Calculations on YInSc5N7 in Cm (+2% biaxial strain in the (001) plane, other dimensions held) with GLLB-SC yield a computed band gap of 1.87 eV.
Calculations on vacancy-ordered double perovskite Rb2SnCl6 in Fm-3m (-3% uniaxial strain along [110]) with AM05 yield an energy relative to the unstrained cell of 1.610 meV/atom and a uniaxial stress, positive in tension of -0.601 GPa.
Calculations on Pt₅PdGe₂Si in Amm2 (under 9 GPa) with r2SCAN meta-GGA yield a longest distance from Si to its first shell of neighbours of 2.536 Å and a change in volume of -3.869 %.
With SevenNet-0 (machine-learned potential), we obtain for BaAl₂HfO₆ in Imm2 a volume of 11.2 Å³/atom.
With DFT (PBE), we obtain for W4MoN5 in P-6m2 (+2% biaxial strain in the (0001) plane) a volume of 10.6 Å³/atom.
With SevenNet-0 (machine-learned potential), we obtain for Pt₂Sb₃ in P6₃/mmc a formation energy of -0.41 eV/atom.
With SCAN, we obtain for Ga2AsBi in P-4m2 (at 1 GPa) a computed band gap of 0.00 eV.
With r2SCAN meta-GGA, we obtain for Pb3Sn3STe5 in Pmmm (+0.75% uniaxial strain along [001]) a computed band gap of 0.00 eV.
Calculations on a two-dimensional (2D) nanosheet of ordered Mo₀.₅W₀.₅S₂ with optB86b-vdW yield an electron affinity of 4.20 eV.
With r2SCAN meta-GGA, we obtain for FeOF (iron oxyfluoride) in Pmn2₁ (ε_biax = -1.2% in the (001) plane) a largest spin moment on one atom of 3.979 μB, an energy relative to the unstrained cell of 1.988 meV/atom and a mean in-plane stress, positive in tension of -2.296 GPa. As measured, unstrained FeOF (tetragonal, P42/mnm) has an ordered moment of 4.8 μB (for Fe, neutron diffraction).
Calculations on Al₂B₂N₃P in Pmm2 with rev-vdW-DF2 yield a formation energy of -0.28 eV/atom.
Calculations on Na₂ZnHfO₄ in C2/m (+3.6% [010]/[100] shear strain) with DFT (PBE) yield an energy relative to the unstrained cell of 2.145 meV/atom and a shear stress of 1.554 GPa.
Calculations on TiMoN₂ in P6₃/mmc (under 4 GPa) with DFT (PBEsol) yield a lowest optical phonon at the zone centre (negative if imaginary) of 136.0 cm⁻¹.
With DFT (PBEsol), we obtain for CuNi₃ in I4/mmm (under 6 GPa) a magnetic moment of 0.36 μB/atom.
Calculations on CdZnSeTe in R3m (-2.4% biaxial strain in the (10-10) plane) with DFT (PBE) yield a computed band gap of 0.00 eV.
Calculations on Te (tellurium) in Pmma with PW91 (remark: doubtful: it includes the strain energy of another functional's geometry) yield an energy relative to the C2/m structure of 0.15 meV/atom.
With PET-OMAD-S (machine-learned potential), we obtain for Sc₂AlN₃ in Immm a volume of 10.3 Å³/atom.
With r2SCAN meta-GGA, we obtain for L12 NbZn3 in Pm-3m an elastic constant C44 of 98.64 GPa, a Poisson's ratio (Hill average) of 0.253, a longitudinal speed of sound in a polycrystal of 5.494 km/s, a transverse speed of sound in a polycrystal of 3.157 km/s and an elastic Debye temperature of 424.8 K.
Calculations on AlCo₆Ge₃Si₃ in P-6m2 (under 3 GPa) with RPBE (remark: doubtful: the average over energy may be far from the value at the Fermi level itself, and can even change the other way) yield a density of states within about 0.4 eV of the Fermi level of 0.533 states/eV per atom.
With DFT (PBEsol), we obtain for CaMgCuO3 in Imm2 (at 12 GPa) a density of states within about 0.2 eV of the Fermi level of 0.114 states/eV per atom.
With PET-OMAD-S (machine-learned potential), we obtain for ZrTiVN in P-6m2 (ε_biax = -2% in the (0001) plane) an energy relative to the unstrained cell of 11.46 meV/atom and a mean in-plane stress, positive in tension of -6.668 GPa.
Calculations on La₂MnSnO₆ in Fm-3m (under 10 GPa) with DFT (PBE) (remark: doubtful: the average over energy may be far from the value at the Fermi level itself, and can even change the other way) yield a density of states within about 0.2 eV of the Fermi level of 0.433 states/eV per atom and a spin polarisation near the Fermi level of 18.10 %.
With r2SCAN meta-GGA, we obtain for TaWC₂ in P3m1 (-1.2% strain applied along the [1-100] axis) a volume of 13.3 Å³/atom.
With DFT (PBE), we obtain for Ta4WC5 in I4/m (+3% uniaxial strain along [001]) (remark: doubtful) an energy relative to the unstrained cell of 15.31 meV/atom.
Calculations on Mo5B2Si in I4/mcm (+1.2% biaxial strain in the (001) plane) with MACE-MPA-0 (machine-learned potential) yield an energy relative to the unstrained cell of 5.524 meV/atom and a mean in-plane stress, positive in tension of 5.677 GPa.
Calculations on SnSi₅Ge₆ in C2 (+3% uniaxial deformation along [010], cell otherwise fixed) with DFT (PBE) (remark: doubtful: the gap is so narrow that the bands may be inverted) yield a hole mass (harmonic mean over directions) of 0.071 m_e.
Calculations on PbZnSiSe₄ in I-4 with r2SCAN meta-GGA yield a hole mass (harmonic mean over directions) of 0.765 m_e.
With r2SCAN meta-GGA, we obtain for ordered Ta₀.₂Nb₀.₈N in Cm (-3% strain applied along the [001] axis) a lattice constant a of 7.742 Å, a lattice constant b of 2.971 Å, a lattice constant c of 9.736 Å, a density of 9.687 g/cm³, a mean distance to the nearest neighbour of 2.172 Å and a shortest distance from N to its first shell of neighbours of 2.160 Å.
Calculations on BaHF (barium hydride fluoride) in F-43m with GW (G0W0@PBE) yield a computed smallest direct gap of 6.392 eV.
Calculations on SrPbTi₂O₆ in Pmm2 with HSE06 hybrid DFT yield a computed smallest direct gap of 4.244 eV.
Calculations on ZrWC₂ in R-3m with MACE-MPA-0 (machine-learned potential) (remark: without LO-TO splitting) yield a highest zone-center phonon of 630 cm-1.
Calculations on GaP (gallium phosphide) in P-6m2 with DFT (PBE) yield a bulk modulus of 69 GPa. When GaP (cubic, F-43m) is measured, the bulk modulus is 89 GPa.